Calculated properties

Calculations on Ta2NbWRu2 (Cmmm) with PET-OMAD-S (machine-learned potential) yield an E_f of -0.26 eV per atom. With DFT-PBEsol, we obtain for TlSe-type InGaTe2 an E_f of -0.27 eV per atom. With MACE-MPA-0 (machine-learned potential), we obtain for Zn4Ga6Al5In (C2/m) an E_f of 0.05 eV per atom. Calculations on LiSrAs (Pnma) with BEEF-vdW (remark: doubtful: it includes the strain energy of another functional's geometry) yield an E_f of -1.03 eV per atom. With PET-MAD-S 1.6 (machine-learned potential), we obtain for Cu6Zn (R-3) an E_f of -0.05 eV per atom. Calculations on PtAgHg3Cu3 (Pmmm) with hybrid DFT (HSE06) (remark: doubtful: it includes the strain energy of another functional's geometry) yield an E_f of 0.01 eV per atom. With DFT-PBEsol, we obtain for LaCuRhGe2 (I-4m2) an E_f of -0.69 eV per atom. With hybrid DFT (HSE06), we obtain for Mg3RhCu2In3 (P-62m) (remark: doubtful: it includes the strain energy of another functional's geometry) an E_f of -0.24 eV per atom.